r²SCAN+U gives FeTi5(PO4)6 (P1) an electron density of states mass of 18 m_e, an effective density of conduction states at 300 K of 2e+21 per cm³, a distance to the next conduction band of its spin of 0.23 eV, a hole density of states mass of 19 m_e, an effective density of valence states at 300 K of 2.1e+21 per cm³ and a distance to the next valence band of its spin of 0.11 eV. r²SCAN predicts that RaSnTeO6 (P312) has a mean Bader charge (Ra) of 1.75 e, a mean Bader charge (Sn) of 2.56 e, a mean Bader charge (Te) of 3.39 e and a mean Bader charge (O) of -1.28 e. r²SCAN gives LiTl(SeO4)2 (C2/m) a nearest neighbours (Se–O) of 1.60 Å, a nearest neighbours (Li–O) of 1.98 Å and a nearest neighbours (Tl–O) of 2.22 Å. r²SCAN+rVV10 gives BaYCuTe2Se (Cmcm) an energy above hull of 0.0 meV/atom, a cohesive energy of 4.68 eV/atom, a density of 6.02 g/cm³ and a formation energy with spin-orbit coupling of -1.602 eV/atom.